r2SCAN gives Cu2Ba3As2F2 (R-3m) an area-averaged γ of the equilibrium crystal shape (ECS) of 0.50 J m-2, a fraction of the Wulff shape covered by the predominant {hkl} family of 40 %, a flatness of the equilibrium crystal habit of 1.74, a particle elongation (Gibbs–Wulff construction) of 1, a sphericity of the Wulff shape of 0.86 and a ΔE_f (5 nm particle) of -1.879 eV atom⁻¹. Our DFT code (PBEsol) predicts that Si: the Si(001) surface with 1 Ge, 1 O, 1 Si and 3 H added, structure 3298d7 has an energy change from the start of -0.08 eV. r2SCAN+rVV10 gives the YbCs2I2Br2(116) surface (I4/mmm) (remark: may be polar) an E_surf of 0.4 J m-2. PBEsol predicts that Cd3Nb (Pm-3m) has a ΔH_f of 0.1 eV atom⁻¹. r2SCAN gives Ba2Sc2O5 (Ima2) a cell volume per atom of 16 A^3/atom. VASP (PBEsol) predicts that SnSe, doped with 10^19.75 cm⁻³ Na, grown at 500 °C with anion share 1 has a log₁₀ of the valence-band hole concentration in cm⁻³ of 20.16, an acceptor energy level of 0.00147 eV, a log10 of the solubility limit in cm⁻³ of 20.64 and a supersaturation of the dopant of -0.288 eV. r2SCAN gives the AgCaSi(100) surface (Pnma) a workfunction of 2.4 eV. r2SCAN+rVV10 predicts that Cu2PbSiS4 (Pmn2_1) has a ΔH_f of -0.6 eV atom⁻¹.